Simulation summary

compound  system  functional  remark  log10 of the uptake rate on W(110) over that on Si3N4 (150 °C)  log10 of the uptake rate on W(110) over that on Si3N4 (250 °C)  log10 of the uptake rate on W(110) over that on Si3N4 (350 °C)
bare W(110) vs. amorphous Si₃N₄, NH₂ and NH densities 4.3 and 4.3 nm⁻²  initial uptake of tricarbonyl(cycloheptatriene)molybdenum after the inhibitor 3-hexyne (100 Pa; a layer with a one-molecule gap in each cell wherever it stays), under 10 Pa of precursor  transition-state theory on rev-vdW-DF2//r2SCAN+rVV10 (no better than guessing on published processes)  this method missed its lab check on sticking probabilities; first steps on ideal surfaces, not a film's selectivity; one patch of a glass that a learned potential made; the slab has a lower form; this approach missed its lab check on selectivity; uptake on W(110) is rough  8.9  6.6  5.1